First-principles data

Pt5CuP (P4/mmm) (on the lattice of Pt5AgP) was studied in DFT-r2SCAN, where its density of states within about 0.2 eV of the Fermi level equals 0.761 states/eV per atom, its shear modulus (Hill average) equals 56.53 GPa, its Young's modulus (Hill average) equals 153.9 GPa, its elastic constant C11 equals 251.4 GPa, its elastic constant C12 equals 182.1 GPa and its elastic constant C13 equals 137.3 GPa. Within r2SCAN+D3(BJ)+SOC, Al₃Zn₂ (P3̄m1, #164) (on the lattice of Au2Al3) (remark: doubtful) is found to have a density of states within about 0.2 eV of the Fermi level of 0.434 states/eV per atom. Within r2SCAN+rVV10, Ca₃OZn (Pm3̄m, #221) is found to have a density of states within about 0.2 eV of the Fermi level of 0.557 states/eV per atom. Within PBEsol+SOC, FeNd₃Sn (Pm3̄m, #221) (on the lattice of Sc3FeSn) is found to have a density of states within about 0.2 eV of the Fermi level of 3.502 states/eV per atom, a largest spin moment on one atom of 2.964 μB and a largest orbital moment on one atom, in size of 2.581 μB. AlMoN₄Ru₂ (P3m1, #156) (on the lattice of CrRu2MoN4) was studied in r2SCAN+rVV10, where its density of states within about 0.2 eV of the Fermi level equals 0.558 states/eV per atom. Within AM05, Mn₂Rh₃Sb (P3̄m1, #164) is found to have a density of states within about 0.2 eV of the Fermi level of 0.601 states/eV per atom, a spin polarisation near the Fermi level of -6.20 % and a largest spin moment on one atom of 3.695 μB. Within vdW-DF-C09, PdSiZr (P6̄2m, #189) is found to have a density of states within about 0.2 eV of the Fermi level of 0.437 states/eV per atom. Fe₃Mn (Pmma, #51) (+4.5% uniaxial strain along [100], other dimensions held) was studied in DFT-r2SCAN, where its density of states within about 0.2 eV of the Fermi level equals 0.817 states/eV per atom, its spin polarisation near the Fermi level equals -60.58 %, its largest spin moment on one atom equals 3.429 μB, its energy relative to the unstrained cell equals 30.91 meV/atom and its uniaxial stress, positive in tension equals -1.715 GPa.